DFT results

* short-circuited W(110)/Pca2_1-Hf₀.₅Zr₀.₅O₂(001)/W(110) heterostructure, 8 cation planes, ordered alloy film, bcc W strained in-plane to the film, monodomain with abrupt interfaces, P from cubic fluorite, up-polarized (bottom to top), one interstitial H between planes 3 and 4 of cations from the bottom, density one per 79 Å², neutral cell, planes numbered from the interface P points away from: r²SCAN+rVV10 (remark: not checked against measurements) out-of-plane polar off-centering of cations relative to anions in cation plane 2 0.25 Å, out-of-plane polar off-centering of cations relative to anions in cation plane 3 0.28 Å, out-of-plane polar off-centering of cations relative to anions in cation plane 4 0.34 Å, out-of-plane polar off-centering of cations relative to anions in cation plane 5 0.34 Å, out-of-plane polar off-centering of cations relative to anions in cation plane 6 0.34 Å, out-of-plane polar off-centering of cations relative to anions in cation plane 7 0.34 Å
* a-InGaZnO (In:Ga:Zn = 1:4:1), O atom (bonded to 1 In and 2 Ga; 2.59 Å from the defect) at interstitial H (charge -1; as a hydroxyl; nearest metals Ga at 2.2 Å, Ga at 2.7 Å, Ga at 2.7 Å, Ga at 2.8 Å and In at 3.0 Å): HSE06 on r²SCAN geometries (remark: such values missed their lab check; a learned potential made the glass; metals trap two of the electrons, and in HSE06 such forms are almost never as stable as charge +1; includes a lasting rearrangement of the glass) electric quadrupole coupling constant C_Q of the O-17 nucleus 6.68 MHz